{"formula": "Rb2MgCl2I2", "sg": "#139", "case": "Se_I, 1 out of 10", "xc": "r²SCAN", "lattice constant a [Å]": 5.135, "lattice constant c [Å]": 18.00, "mean distance from the doped site to its nearest neighbour [Å]": 2.647, "change in volume per atom [%]": -0.653}
{"formula": "BaAgF6", "sg": "#166", "xc": "SevenNet-0 (machine-learned potential)", "shear modulus (Hill average) [GPa]": 13.46, "Young's modulus (Hill average) [GPa]": 37.11, "elastic constant C11 [GPa]": 70.22, "elastic constant C12 [GPa]": 39.67, "elastic constant C13 [GPa]": 34.80, "elastic constant C33 [GPa]": 102.1}
{"formula": "tetragonal magnesium orthotitanate", "case": "As_Mg (6-fold site), 1 out of 8", "xc": "N12", "net spin moment of the cell [μB]": 1, "largest spin moment on one atom [μB]": 0.448}
{"formula": "TaPd5Zn4", "sg": "P4/mmm", "case": "(110) surface, 4.0 Å film", "xc": "r²SCAN", "density of states within about 0.2 eV of the Fermi level [states/eV per atom]": 0.562}